First-principles data

Stillinger-Weber (force field) run on CdHg2Zn2Se5 (I-4m2) finished: volume = 25.8 Å³/atom
r2SCAN run on Na3MoO3F3 (R3), (0001) in-plane biaxial strain of -1.5% finished: (0001) out-of-plane strain = 1.413 %
optB88-vdW run on BaAuAs2 (Cmcm) finished: volume = 26.2 Å³/atom
HSE06 run on ordered Mg0.75Zn0.25Se (R-3m), 7.5 GPa finished: computed energy band gap = 1.85 eV
r2SCAN+rVV10 run on zinc selenate (I4_1/a) finished: lowest zone-center optical phonon frequency (negative if imaginary) = 65.04 cm^-1
r2SCAN run on LaIn2BiTe3S (Pm) finished: electron effective mass = 0.30 m_e
rigid-ion Morse (force field) run on SrMg2Zr2O7 (Imm2) (remark: doubtful) finished: volume = 12.8 Å³/atom
PET-OMAD-S (machine-learned potential) run on TiPtSi (F-43m) finished: incompressibility = 179 GPa